{"compound": "Al8Co7Ti", "space_group": "I4/mmm", "system": "short dopant–dopant distance", "method": "r²SCAN", "minimum distance between the two titanium atoms [angstrom]": 2.749}